Simulation summary

[transition-state theory on r2SCAN+rVV10] Si(100)-(2×1) with one OH and one H per dimer, all OH on the same side of the dimer row, reaction O-H* + HfCl4 → O-HfCl3* + HCl (first ligand exchange), A = 1.18 nm² per surface cell (remark: this method missed its lab check on barriers): base-10 logarithm of the rate constant (s⁻¹) at 100 °C, with the adsorbed state as the initial state = 4.8, base-10 logarithm of the rate constant (s⁻¹) at 200 °C, with the adsorbed state as the initial state = 6.5, base-10 logarithm of the rate constant (s⁻¹) at 300 °C, with the adsorbed state as the initial state = 7.6, base-10 logarithm of the rate constant (s⁻¹) at 400 °C, with the adsorbed state as the initial state = 8.4